Compound; Space group; System; Method; Remark; Result
rhombohedral Al4 As4 In1 P1; #160; Se-for-As substitution (site 3 of 4), 1 out of 16; r2SCAN meta-GGA; -; "cell length a 4.048 angstrom; unit cell dimension c 49.51 angstrom; average nearest-neighbor distance at the 4-coordinate dopant site 2.560 angstrom; relative change in volume per atom -0.052 %"
TlCdBr3; Pnma; -; SG4; doubtful: it includes the strain energy of another functional's geometry; ΔEf -0.88 eV atom⁻¹
rhombohedral Al2 As3 Ga3 N2; #160; (112̄0) surface plane, thickness t = 5.5 Å; r2SCAN meta-GGA; -; ionization potential 5.30 eV
tetragonal Al4 Mn5 Ta1; #123; -; GGA-PBEsol; -; ΔEf -0.22 eV atom⁻¹
Sc4SSe5; C2/m; neutral Sc vacancy (next to 1 S and 5 Se), 30-atom cell, from the pure elements; DFT-LDA; doubtful: it includes the strain energy of another functional's geometry; ΔEf 5.84 eV
BeAg2SnS4; I-4; (100) surface, 8.4 Å film; HISS; -; electron affinity χ 3.34 eV
orthorhombic Be1 Hg3 S3 Te1; #38; -; GGA-PBEsol; -; K0 59 GPa
triclinic Hg1 S6 Zn5; #1; -; r2SCAN+D3(BJ); -; calculated electronic band gap 1.59 eV
orthorhombic As1 Bi1 Se1; #62; (110) surface plane, thickness t = 7.0 Å; r2SCAN+D3(BJ)-ATM+SOC; -; ionization potential 4.84 eV
wolframite-type InVO4; P2/c; Fe substituting for V, 1 in 4; r2SCAN meta-GGA; -; "calculated maximum gap around the Fermi energy 1.534 eV; calculated energy of the lowest unoccupied state relative to the highest occupied state 1.534 eV"
tetragonal Au1 Ga1 Mg2 Se4; #121; (100) surface plane, thickness t = 14.8 Å; r2SCAN meta-GGA; -; electron affinity χ 4.74 eV
tetragonal Au2 Ba1; #141; (110) surface plane, thickness t = 6.3 Å; HSE06 hybrid DFT; -; calculated electronic band gap 0.00 eV